DFT results

| Crystal | System | Theory | Remark | Result |
|---|---|---|---|---|
| hydrogen interstitial (H_i) in a-In-Ga-Zn-O with In:Ga:Zn = 1:1:2 | 162-atom supercell, sample 3 | r2SCAN + transition-state theory | a learned potential made the glass; the activation energy is too high, to judge by measurements | log10 of the defect's diffusivity in cm²/s (charge +1, at 100 °C) -15.0; log10 of the defect's diffusivity in cm²/s (charge +1, at 200 °C) -12.2; log10 of the defect's diffusivity in cm²/s (charge +1, at 300 °C) -10.3; log10 of the defect's diffusivity in cm²/s (charge +1, at 400 °C) -9.0 |
| interstitial H in amorphous In2O3 | mean over samples | r2SCAN + transition-state theory | a learned potential made the glass; the activation energy is too high, to judge by measurements | log10 of the defect's diffusivity in cm²/s (charge +1, at 100 °C) -18.8; log10 of the defect's diffusivity in cm²/s (charge +1, at 200 °C) -15.1; log10 of the defect's diffusivity in cm²/s (charge +1, at 300 °C) -12.7; log10 of the defect's diffusivity in cm²/s (charge +1, at 400 °C) -11.1 |
| oxygen vacancy in low-density amorphous InGaZnO4 (5.53 g/cm³) | 168-atom supercell, sample 2 | HISS + transition-state theory with r2SCAN prefactors | a learned potential made the glass; not checked against measurements | log10 of the defect's diffusivity in cm²/s (charge +2, at 100 °C) -24.3; log10 of the defect's diffusivity in cm²/s (charge +2, at 200 °C) -19.2; log10 of the defect's diffusivity in cm²/s (charge +2, at 300 °C) -15.8; log10 of the defect's diffusivity in cm²/s (charge +2, at 400 °C) -13.4 |
| an O vacancy in amorphous In-Zn oxide (In:Zn = 1:2) | mean over samples | DD-PBE0 + transition-state theory with r2SCAN prefactors | a learned potential made the glass; not checked against measurements | log10 of the defect's diffusivity in cm²/s (at 100 °C, Fermi level at the conduction band minimum, with trapping at charge 0) -17.9; log10 of the defect's diffusivity in cm²/s (at 200 °C, Fermi level at the conduction band minimum, with trapping at charge 0) -14.3; log10 of the defect's diffusivity in cm²/s (at 300 °C, Fermi level at the conduction band minimum, with trapping at charge 0) -12.1; log10 of the defect's diffusivity in cm²/s (at 400 °C, Fermi level at the conduction band minimum, with trapping at charge 0) -10.5 |
| hydrogen interstitial (H_i) in a-In-Ga-Zn-O with In:Ga:Zn = 5:1:6 | 162-atom supercell, sample 1 | HISS + transition-state theory with r2SCAN prefactors | a learned potential made the glass; the activation energy is too high, to judge by measurements; the highest saddle's energy is only estimated | log10 of the defect's diffusivity in cm²/s (charge +1, at 100 °C) -16.0; log10 of the defect's diffusivity in cm²/s (charge +1, at 200 °C) -12.9; log10 of the defect's diffusivity in cm²/s (charge +1, at 300 °C) -10.9; log10 of the defect's diffusivity in cm²/s (charge +1, at 400 °C) -9.5 |
| oxygen vacancy in amorphous Ga–Zn–O (Ga:Zn = 1:1) | 162-atom supercell, sample 7 | HISS + transition-state theory with r2SCAN prefactors | a learned potential made the glass; not checked against measurements | log10 of the defect's diffusivity in cm²/s (at 100 °C, Fermi level at the conduction band minimum, with trapping at charge 0) -38.4; log10 of the defect's diffusivity in cm²/s (at 200 °C, Fermi level at the conduction band minimum, with trapping at charge 0) -30.4; log10 of the defect's diffusivity in cm²/s (at 300 °C, Fermi level at the conduction band minimum, with trapping at charge 0) -25.2; log10 of the defect's diffusivity in cm²/s (at 400 °C, Fermi level at the conduction band minimum, with trapping at charge 0) -21.5 |
| interstitial H in amorphous In-Ga-Zn oxide (In:Ga:Zn = 1:2:1) | 171-atom sample no. 4 | DD-PBE0 + transition-state theory with r2SCAN prefactors | a learned potential made the glass; the activation energy is too high, to judge by measurements | log10 of the defect's diffusivity in cm²/s (charge +1, at 100 °C) -20.1; log10 of the defect's diffusivity in cm²/s (charge +1, at 200 °C) -16.2; log10 of the defect's diffusivity in cm²/s (charge +1, at 300 °C) -13.6; log10 of the defect's diffusivity in cm²/s (charge +1, at 400 °C) -11.9 |
| an O vacancy in amorphous In-Ga-Zn oxide (In:Ga:Zn = 2:1:2) | 161-atom sample no. 2 | HISS + transition-state theory with r2SCAN prefactors | a learned potential made the glass; not checked against measurements | log10 of the defect's diffusivity in cm²/s (charge +2, at 100 °C) -22.0; log10 of the defect's diffusivity in cm²/s (charge +2, at 200 °C) -17.7; log10 of the defect's diffusivity in cm²/s (charge +2, at 300 °C) -14.9; log10 of the defect's diffusivity in cm²/s (charge +2, at 400 °C) -13.0 |
| oxygen vacancy in amorphous In–Ga–Zn–O (In:Ga:Zn = 1:3:2) | 168-atom supercell, sample 8 | HSE06 (relaxed in HSE06) + transition-state theory with r2SCAN prefactors | a learned potential made the glass; not checked against measurements | log10 of the defect's diffusivity in cm²/s (at 100 °C, Fermi level at the conduction band minimum, with trapping at charge 0) -22.2; log10 of the defect's diffusivity in cm²/s (at 200 °C, Fermi level at the conduction band minimum, with trapping at charge 0) -17.7; log10 of the defect's diffusivity in cm²/s (at 300 °C, Fermi level at the conduction band minimum, with trapping at charge 0) -14.9; log10 of the defect's diffusivity in cm²/s (at 400 °C, Fermi level at the conduction band minimum, with trapping at charge 0) -12.9 |
| hydrogen interstitial defect in a-Ga-Zn-O, Ga/Zn = 2/1 | 168-atom supercell, sample 2 | HSE06 + transition-state theory with r2SCAN prefactors | a learned potential made the glass; the activation energy is too high, to judge by measurements | log10 of the defect's diffusivity in cm²/s (at 100 °C, Fermi level at the conduction band minimum, with trapping at charge -1) -17.4; log10 of the defect's diffusivity in cm²/s (at 200 °C, Fermi level at the conduction band minimum, with trapping at charge -1) -14.0; log10 of the defect's diffusivity in cm²/s (at 300 °C, Fermi level at the conduction band minimum, with trapping at charge -1) -11.8; log10 of the defect's diffusivity in cm²/s (at 400 °C, Fermi level at the conduction band minimum, with trapping at charge -1) -10.3 |
| hydrogen interstitial (H_i) in a-In-Ga-Zn-O with In:Ga:Zn = 1:4:1 | 174-atom supercell, sample 6 | DD-PBE0 + transition-state theory with r2SCAN prefactors | a learned potential made the glass; the activation energy is too high, to judge by measurements | log10 of the defect's diffusivity in cm²/s (at 100 °C, Fermi level at the conduction band minimum, with trapping at charge -1) -32.1; log10 of the defect's diffusivity in cm²/s (at 200 °C, Fermi level at the conduction band minimum, with trapping at charge -1) -25.5; log10 of the defect's diffusivity in cm²/s (at 300 °C, Fermi level at the conduction band minimum, with trapping at charge -1) -21.1; log10 of the defect's diffusivity in cm²/s (at 400 °C, Fermi level at the conduction band minimum, with trapping at charge -1) -18.1 |
| oxygen vacancy in amorphous In–Ga–Zn–O (In:Ga:Zn = 3:2:1) | 174-atom supercell, sample 3 | DD-PBE0 + transition-state theory with r2SCAN prefactors | a learned potential made the glass; not checked against measurements; corrected for the glass's own relaxation | log10 of the defect's diffusivity in cm²/s (charge +2, at 100 °C) -17.6; log10 of the defect's diffusivity in cm²/s (charge +2, at 200 °C) -14.4; log10 of the defect's diffusivity in cm²/s (charge +2, at 300 °C) -12.3; log10 of the defect's diffusivity in cm²/s (charge +2, at 400 °C) -10.8 |
| oxygen vacancy in amorphous In–Ga–Zn–O (In:Ga:Zn = 2:3:1) | sample mean | DD-PBE0 + transition-state theory with r2SCAN prefactors | a learned potential made the glass; not checked against measurements | log10 of the defect's diffusivity in cm²/s (at 100 °C, Fermi level at the conduction band minimum, with trapping at charge 0) -28.5; log10 of the defect's diffusivity in cm²/s (at 200 °C, Fermi level at the conduction band minimum, with trapping at charge 0) -22.6; log10 of the defect's diffusivity in cm²/s (at 300 °C, Fermi level at the conduction band minimum, with trapping at charge 0) -18.8; log10 of the defect's diffusivity in cm²/s (at 400 °C, Fermi level at the conduction band minimum, with trapping at charge 0) -16.0 |
| interstitial H in amorphous Ga-Zn oxide (Ga:Zn = 5:1) | 174-atom sample no. 5 | DD-PBE0 + transition-state theory with r2SCAN prefactors | a learned potential made the glass; the activation energy is too high, to judge by measurements | log10 of the defect's diffusivity in cm²/s (charge +1, at 100 °C) -17.1; log10 of the defect's diffusivity in cm²/s (charge +1, at 200 °C) -13.9; log10 of the defect's diffusivity in cm²/s (charge +1, at 300 °C) -11.8; log10 of the defect's diffusivity in cm²/s (charge +1, at 400 °C) -10.4 |
| hydrogen interstitial defect in a-In-Ga-O, In/Ga = 1/5 | 180-atom supercell, sample 4 | HSE06 (relaxed in HSE06) + transition-state theory with r2SCAN prefactors | a learned potential made the glass; the activation energy is too high, to judge by measurements | log10 of the defect's diffusivity in cm²/s (at 100 °C, Fermi level at the conduction band minimum, with trapping at charge -1) -18.8; log10 of the defect's diffusivity in cm²/s (at 200 °C, Fermi level at the conduction band minimum, with trapping at charge -1) -15.0; log10 of the defect's diffusivity in cm²/s (at 300 °C, Fermi level at the conduction band minimum, with trapping at charge -1) -12.6; log10 of the defect's diffusivity in cm²/s (at 400 °C, Fermi level at the conduction band minimum, with trapping at charge -1) -10.9 |
| oxygen vacancy in amorphous Ga–Zn–O (Ga:Zn = 1:2) | 156-atom supercell, sample 1 | HSE06 (relaxed in HSE06) + transition-state theory with r2SCAN prefactors | a learned potential made the glass; not checked against measurements | log10 of the defect's diffusivity in cm²/s (charge +2, at 100 °C) -21.0; log10 of the defect's diffusivity in cm²/s (charge +2, at 200 °C) -16.8; log10 of the defect's diffusivity in cm²/s (charge +2, at 300 °C) -14.1; log10 of the defect's diffusivity in cm²/s (charge +2, at 400 °C) -12.3 |